{"compound": "Ga3PSe3", "space_group": "R3m", "system": "(10-14) surface", "method": "r2SCAN+rVV10", "surface energy γ [J/m²]": 0.70}
{"compound": "Y2Co3Ga9", "space_group": "Cmcm", "method": "DFT (r2SCAN)", "net magnetization [Bohr magnetons per atom]": 0.00}